DFT results

formula, space group, system, theory, remark, result
(11-20)-oriented ZnPdF6 surface, "R-3, rhombohedral", film 7.5 angstroms in thickness, PBEsol, -, calculated direct band gap 0.325 eV
Sr2SnO4, Cmce, -, rigid-ion Morse (force field), -, mean atomic volume 15.0 Å3/atom
Sr2InSbO6, P21/c, "neutral Sr-on-Sb antisite, 40-atom cell, from the pure elements", r2SCAN, doubtful, formation energy E_f 5.81 eV
Ag2Au10La, "P-1, triclinic", "substitutional magnesium impurity at the silver site (MgAg), on 1 of 4 sublattice sites", PBEsol, -, density of electronic states g(E) within roughly 0.4 eV on either side of the Fermi level 0.312 states/eV per atom
Ga2In2As3Sb, "Pmm2, orthorhombic", "substitutional zinc impurity at the gallium site (ZnGa) (next to 4 As), on 1 of 8 sublattice sites", PET-MAD-S 1.6 (machine-learned potential), -, energy of substitution 0.29 eV
(001)-oriented RuU2C2 surface, "I4/mmm, tetragonal", film 12.3 angstroms in thickness, LDA, doubtful, spin polarisation in the vicinity of the Fermi level 30.50 %
MgF2, Pbcn, "(010) surface, 5.6 Å film", r2SCAN, -, ionisation energy 9.09 eV
SnRh2Sc, "P4/mmm, tetragonal", -, MACE-MPA-0 (machine-learned potential), -, shear modulus (VRH average) 53.46 GPa; VRH Young's modulus 143.3 GPa; elastic stiffness constant C11 207.9 GPa; elastic stiffness constant C12 109.9 GPa; elastic stiffness constant C13 128.5 GPa; elastic stiffness constant C33 195.6 GPa
Mn6Ge2P, "P-62m, hexagonal", -, PBEsol, doubtful: it relaxed to a cell whose proportions differ from the given one's by over 8%, minimum optical phonon frequency ω_min at the Γ point (imaginary modes negative) 134.1 cm-1
VY2O5, "C2/c, monoclinic", -, HSE06, -, calculated highest occupied to lowest unoccupied eigenvalue gap 2.779 eV; largest atomic spin magnetic moment 0.769 Bohr magnetons
W2NbS4Te2, "Cm, monoclinic", "nanosheet, thickness of 2 layers", HSE06, -, work function φ 5.58 eV
SiO2 (silicon dioxide), "C2/c, monoclinic", "substitutional vanadium impurity at the silicon site (site 1 of 2), doped with 4.17% vanadium", HSE06, -, lattice parameter along the a axis 14.04 Å; lattice parameter b 5.005 Å; c 8.938 Å; mean dopant-site bond length (CN = 4) 1.759 Å; atomic volume change ΔΩ/Ω0 0.665 %